Computed values

brookite O2Ti, +6.75% shear strain between [100] and [001]; PBEsol (remark: without LO-TO splitting); maximum zone-center phonon frequency (no LO-TO splitting): 849 cm-1; vs observed: unstrained O2Ti (rutile, P42/mnm): highest zone-centre phonon = 826 cm⁻¹ (Raman-active B2g mode)
cubic CuMgScZn (space group F-43m, no. 216); optPBE-vdW (remark: without LO-TO splitting); maximum zone-center phonon frequency (no LO-TO splitting): 249 cm-1